First-principles data

r²SCAN predicts that Ta2ZnAl in I4/mmm has a ρ of 11.62 g/cm3, a mean nearest-neighbor separation of 2.784 Å, a unit-cell parameter a of 3.938 Å, a lattice parameter c of 8.371 Å and a mean distance d_avg of the 12 nearest atoms from the Zn site of 2.844 Å.

r²SCAN predicts that Mg2AsP7 in P1 (+2% biaxial strain in the (001) plane) has an elastic strain energy of 5.725 meV atom⁻¹ and an avg. in-plane stress (+ = tension) of 2.215 GPa.

HSEsol gives LiBa2CuO4 in P4/mmm an elastic stiffness constant C44 of 51.82 GPa, a maximum phonon frequency at Γ (simulation cell) of 581.8 cm-1, a Hill-averaged Poisson ratio of 0.326, an aggregate compressional wave velocity VP of 5.040 km/s, a shear sound speed (polycrystalline) of 2.561 km/s and an elastic Debye temperature θD of 349.0 K.

PBEsol gives Cd2Zn3Te5 in I-4m2 an atomic volume of 30.3 Å³/atom.

SevenNet-l3i5 (machine-learned potential) gives Ta2CoNi3 in R-3m a ΔHf of -0.26 eV per atom.

r²SCAN predicts that Ba2SrH3O3Br3 in R3 (-1% uniaxial strain along [11-20]) has a static dielectric constant ε0 of 8.8.

PBEsol predicts that Mg3Y3IrSi2 in P-62m has an electrical resistivity at 300 K of 37.2 μΩ·cm.

LDA predicts that Mg2Zn4S5Se in P3m1 has a hole eff. mass (directional harmonic avg.) of 0.416 m0.

vdW-DF-cx gives Ti3Ni2Ga in P4/mmm an electronic density of states near the Fermi level (within about 0.2 eV) of 1.093 states/eV per atom.

HSE06 predicts that Ta2NbSi in Ama2 (remark: doubtful: it includes the strain energy of another functional's geometry) has a ΔHf of -0.37 eV per atom.

MACE-MPA-0 (machine-learned potential) predicts that Sr2Ca2Mg2Sb3As in Cm has a ΔHf of -0.95 eV per atom.

HSE06+D3(BJ) predicts that CuF3 in C2/m (-2.4% biaxial strain in the (001) plane, other dimensions held) (remark: without LO-TO splitting) has an ω_max(Γ) of 543 cm-1.

PBEsol gives BaLa2SnO6 in R3 a static dielectric constant ε0 of 18.9.

r²SCAN50 gives ordered Si0.25Ge0.75 in R3m (-1.5% biaxial strain in the (0001) plane) a calculated E_gap of 2.85 eV.

r²SCAN predicts that MgNbCu4 in F-43m has an atomic volume of 13.7 Å³/atom.

r²SCAN+SOC gives YAg3Ge in P4mm an electronic density of states near the Fermi level (within about 0.2 eV) of 0.483 states/eV per atom.

optB88-vdW gives Sc4NS3 in Cmmm a ΔHf of -2.08 eV per atom.

LDA predicts that Pd5CdP in P4/mmm has an electronic density of states near the Fermi level (within about 0.2 eV) of 0.379 states/eV per atom.

GFN1-xTB (tight binding) gives In5GaP5Bi in Pmm2 (remark: without LO-TO splitting) an ω_max(Γ) of 343 cm-1.

HSE12s predicts that L12 MnNi3 in Pm-3m (-1.6% biaxial strain in the (001) plane) has a calculated E_gap of 0.00 eV. When unstrained MnNi3 (ordered fcc, Pm-3m) is measured, the band gap is 0 eV (metallic, no gap).

PBEsol gives MoSiGe in P3_212 (-0.75% biaxial strain in the (0001) plane) an elastic strain energy of 1.905 meV atom⁻¹ and an avg. in-plane stress (+ = tension) of -2.955 GPa.

r²SCAN gives Nb2MoCo in P4/mmm (+1.2% uniaxial strain along [001]) an atomic volume of 15.8 Å³/atom.

r²SCAN+D4 predicts that ordered Sr0.8Ba0.2S in I4/mmm (remark: doubtful: it includes the strain energy of another functional's geometry) has a ΔHf of -2.51 eV per atom.

HISS+SOC gives Ba2ZnO2Cl2 in C2/m a G_Hill of 19.08 GPa, a Hill Young's modulus EH of 49.47 GPa, a Hill-averaged Poisson ratio of 0.296, an aggregate compressional wave velocity VP of 3.811 km/s, a shear sound speed (polycrystalline) of 2.051 km/s and an elastic Debye temperature θD of 239.1 K.